Computed values

Compound	Space group	Case	Functional	Total energy per atom referenced to zero strain [meV per atom]	Average in-plane normal stress (+ tensile, − compressive) [GPa]
Mg2PN3	Cmc21	-1% biaxial strain in the (100) plane	r²SCAN	2.212	-3.040